Simulation summary

Within DFT-PBE, Nb at the W position in Mo1 O6 W1 [No. 123] (1 in 4) is found to have a unit cell dimension a of 5.420 Å, a unit cell dimension c of 3.837 Å, a doped-site bond distance d_avg, averaged over the 6 nearest neighbours of 1.968 Å and a lattice volume change on a per-atom basis of 1.248 %.
Within DFT-PBEsol, Si at the Al position in Al2 As3 Ga1 [No. 44] (25% Si) is found to have a unit cell dimension a of 4.036 Å, a b of 12.00 Å, a unit cell dimension c of 5.660 Å, a doped-site bond distance d_avg, averaged over the 4 nearest neighbours of 2.411 Å and a lattice volume change on a per-atom basis of -0.662 %.